First-principles data

rev-vdW-DF2 on r²SCAN+rVV10 geometries gives Rh adatom on a free-standing InSe monolayer containing a single top-layer Se vacancy (remark: not checked against measurements) a barrier to pass through the sheet from its deepest site of 2.97 eV. rev-vdW-DF2 on r²SCAN+rVV10 geometries gives one Zr atom on free-standing pristine monolayer 1T-SnS2 (remark: not checked against measurements; assumes that the spin changes freely) a barrier to pass through the sheet from its deepest site of 3.56 eV. RPBE on r²SCAN+rVV10 geometries predicts that one Li atom on a free-standing h-BN sheet, one layer thick, with a 21.8° grain boundary built from 5-7 dislocation cores with N-N bonds (remark: not checked against measurements) has a barrier to pass through the sheet from its deepest site of 2.30 eV. RPBE on rev-vdW-DF2 geometries predicts that one V atom on a free-standing trigonal-prismatic (1H) NbS2 monolayer lacking one S atom in the upper face and the S atom directly beneath it (remark: not checked against measurements; a lower state that displaces an atom of the sheet isn't counted; a site away from the opening is lower) has a barrier to pass through the sheet from its deepest site of 2.20 eV.